Calculated properties

| Crystal | Case | Method | Remark | Electronic reaction energy [eV] | Reaction free energy with each gas at 1 bar (200 °C) [eV] | Reaction free energy with each gas at 1 bar (300 °C) [eV] | Reaction free energy with each gas at 1 bar (400 °C) [eV] |
|---|---|---|---|---|---|---|---|
| reaction MoHCp(CO)3(g) → Mo(s) + 5/2 C2H2(g) + 3 CO(g) + 1/2 H2(g) | - | RPBE//rev-vdW-DF2 | this method missed its lab check, putting depositions too far uphill | 7.31 | 3.26 | 2.50 | 1.74 |
| the reaction Ru(CH3)Cp(CO)2(g) + 5 NH3(g) → Ru(s) + 5 HCN(g) + 2 CO(g) + 7 H2(g) + CH4(g) | - | r2SCAN+rVV10//rev-vdW-DF2 | this method missed its lab check, putting depositions too far uphill | 12.27 | 4.63 | 3.41 | 2.18 |
| reaction Rh(EtCp)(CO)2(g) → Rh(s) + 19/20 cyclo[C(CHCH3)CHCHCHCH](g) + 2 CO(g) + 7/20 CH4(g) | - | rev-vdW-DF2 | this method missed its lab check, putting depositions too far uphill | 2.13 | 0.31 | -0.03 | -0.36 |
| reaction Ir(acac)(CO)2(g) + 6 HCOOH(g) → Ir(s) + 13 CO(g) + 13/2 H2(g) + 3 H2O(g) | acac: acetylacetonate | r2SCAN+rVV10//rev-vdW-DF2 | this method missed its lab check, putting depositions too far uphill | 15.39 | 2.82 | 0.63 | -1.55 |